We ran DFT-r2SCAN on SrF2 (P6_3mc) and found that its shear modulus is 21 GPa and its Young's modulus is 54 GPa. In the lab, SrF2 (Fm-3m) shows a shear modulus of 34.5 GPa and a Young's modulus of 85 GPa (single crystal).
We ran a fit to the RPA's screening (on r²SCAN's bands) on NbPO5 (C2/c) and found that its inverse range of the screening is 1.38 Å⁻¹.
When MnCoAl2 (Cmcm) is calculated with DFT-r2SCAN, the net moment is 0.00 μB/atom.
We ran r²SCAN+rVV10 on CoNb3S6 (P6322) and found that its density is 5.12 g/cm³, its energy above competing phases is -13 meV/atom, its cohesive energy is 5.60 eV/atom and its states at Fermi level is 0.37 per eV per atom. Experiment gives it a density of 5.14 g/cm³ (X-ray).
We ran DFT-r2SCAN on La2Mg3N4 (P2_1/m) and found that its net moment is 0.00 μB/atom.
When VWCu2 (Ibam) is calculated with DFT-r2SCAN, the net moment is 0.00 μB/atom.
When Ba3Ni2O5 (Pmma) is calculated with r²SCAN+U, the theoretical band gap is 1.65 eV.
When NbVTe5 (Cmcm) (spin polarization neglected) is calculated with r²SCAN+rVV10, the energy of formation is -0.30 eV/atom.
When Ir2OS3 (P1) is calculated with r²SCAN+rVV10, the volume is 14.9 Å³/atom.
We ran DFT-r2SCAN on CaMo3P (P4/nmm) and found that its density is 6.73 g/cm³, its energy above competing phases is 165 meV/atom, its cohesive energy is 4.85 eV/atom and its states at Fermi level is 0.49 per eV per atom.
We ran DFT-r2SCAN on Ni3Pd2Cu (P4/mmm) and found that its energy of formation is 0.01 eV/atom.
We ran r²SCAN+rVV10 on Sn2SiO6 (P21212) and found that its energy of formation is -2.29 eV/atom.
We ran r²SCAN+rVV10 on LaMgAsS4 (C2) and found that its volume is 21.6 Å³/atom.
We ran DFT-r2SCAN on CuSc3O6 (P-31m) and found that its energy of formation is -2.88 eV/atom.
When Si3BN5 (P6_3/mmc) is calculated with DFT-r2SCAN, the energy of formation is -1.04 eV/atom.
We ran DFT-r2SCAN on Y2MoN3 (Pmc21) and found that its volume is 12.8 Å³/atom.
We ran r²SCAN+U on Mn4Al2B4PoO12 (I-42m) and found that its density is 4.25 g/cm³ and its energy above competing phases is -12 meV/atom.
When Cu2CdSiSeS3 (Cm) is calculated with DFT-r2SCAN, the net moment is 0.00 μB/atom.
We ran r²SCAN+rVV10 on MoSn3As6 (R-3m) and found that its largest atomic moment is 1.80 μB, its magnetisation is 0.00 T, its size of the spin polarisation at Fermi level is 0.00 % and its lead of parallel spins over the best other order is -53 meV per magnetic atom.
We ran r²SCAN+rVV10 on InCr2BS6 (P21/m) and found that its largest atomic moment is 2.74 μB, its magnetisation is 0.00 T and its lead of parallel spins over the best other order is -3 meV per magnetic atom.
When Ca4HfAs4 (Cm) is calculated with DFT-r2SCAN, the volume is 25.9 Å³/atom.
We ran DFT-r2SCAN on PrZn3WN5 (P2_1) and found that its volume is 15.0 Å³/atom.
We ran r²SCAN+U on NiGeRuO5 (P-1) and found that its energy of formation is -1.48 eV/atom.
When a (10-10) slab of ScTiFe3Si (P6_3mc) is calculated with DFT-r2SCAN, the surface energy is 2.30 J/m2.
When Li2NiSc2S5 (R-3m) is calculated with DFT-r2SCAN, the density is 3.11 g/cm³, the energy above competing phases is 182 meV/atom, the cohesive energy is 4.60 eV/atom and the states at Fermi level is 0.29 per eV per atom.
We ran DFT-r2SCAN on Cs3Bi2Cu3S6 (P2/c) and found that its density is 4.91 g/cm³, its energy above competing phases is 72 meV/atom and its cohesive energy is 3.28 eV/atom.
We ran r²SCAN+rVV10 on Y2Zn2Se5 (C2/m) and found that its volume is 26.1 Å³/atom.
When Ag2CuAsS4 (I-42m) is calculated with r²SCAN+rVV10, the density is 4.86 g/cm³, the energy above competing phases is 53 meV/atom and the cohesive energy is 3.38 eV/atom.
When Sm2CrCo3Si4 (P-4m2) (double counting: fixed, bands: r2scan, kelvin: 600) is calculated with r²SCAN+DMFT at 600 K with a fixed double counting, paramagnetic (remark: 4f levels left out; 4f moments left out), the paramagnet's gap by DMFT is 0.0 eV, the lasting local moment by DMFT is 1.95 μB and the instantaneous local moment by DMFT is 2.66 μB.
When a (201) slab of MnRu3 (Pmmn) is calculated with DFT-r2SCAN, the surface energy is 2.56 J/m2.
When NiCoSe4 (P2_1/c) is calculated with DFT-r2SCAN, the lowest optical vibration at Γ is 109 cm⁻¹ and the highest vibration at Γ, without the longitudinal shift is 252 cm⁻¹.
When BaCrRuH7 (P42/mmc) is calculated with a test of r²SCAN's magnetic order (no splitting calculated) (remark: not an altermagnet), the mean altermagnetic splitting in HSE06 is 0.000 eV.